Computed values

r2SCAN on r2SCAN+rVV10 geometries gives Cd-substituted γ-InSe (R3m, 6.25% Cd on the In site, 1.1×10²¹ cm⁻³) (3D bulk layered phase, charge-neutral ordered dopants, site bonded to 3 Se and 1 In, lower half of its layer along z, undoped r2SCAN+rVV10 cell, 3m dopant site, no spin-orbit) (remark: not checked against measurements; another form is close in energy, and other methods may prefer it) a Bloch character of the unfolded band at the Fermi energy of 68 %, a site-projected band weight on Cd (Fermi surface) of 7.3 % and a projected weight of the undoped band on the atom to be replaced, at the Fermi surface of 1.9 %.

LAK on r2SCAN geometries gives BAs (F-43m) with Zn on 6.25% of the B sites (2.3×10²¹ cm⁻³) (periodic array of neutral dopants, at the undoped r2SCAN lattice, no spin-orbit coupling) (remark: not checked against measurements) a Bloch character of the unfolded band at the Fermi energy of 62 %, a site-projected band weight on Zn (Fermi surface) of 10 % and a projected weight of the undoped band on the atom to be replaced, at the Fermi surface of 2.8 %.